Formula; Case; Functional; Remark; Isotropic ⁷³Ge hyperfine constant [MHz]; ⁷³Ge axial hyperfine parameter b (defined by A∥ = a + 2b) [MHz]
Ge; vacancy–fluorine complex (V_Ge–F_i), at the measured lattice, charge -1, spin 1, about Cs symmetry, nucleus: Ge with 4 Ge at 2.45 Å, 2.45 Å from the atom with the most spin, mean of 2 alike; DFT-HSE06; "the ground state is unsure; probably depends on the cell's size; the isotropic part lacks core polarization"; -5.54; -1.15
tetragonal GeO2; gold on the germanium site (AuGe), charge 0, spin 1/2, about C2h symmetry, nucleus: Ge with 6 O at 1.82 to 1.93 Å, 2.94 Å from the atom with the most spin, mean of 2 alike; PBEsol on HSE06 geometries; the isotropic part lacks core polarization; 4.85; -0.19